{"formula": "monoclinic zirconium oxide", "sg": "P2_1/c", "case": "point defect Te_O, charge -1, spin 1/2, on the O site with 3 Zr at a mean 2.09 Å, about C1 symmetry, nucleus: Zr with 6 O at 2.11 to 2.26 Å and 1 Te at 2.60 Å, with the most spin", "xc": "DD-PBE0 on HSE06 geometries", "remark": "hardly checked against measurements for such a metal; much of the isotropic part may be the PAW potential's error; the isotropic part is numerically unsure by about 3 MHz; the orbital term is left out, and may be large; the isotropic part lacks core polarization", "⁹¹Zr Fermi contact term A_iso [MHz]": 64.3}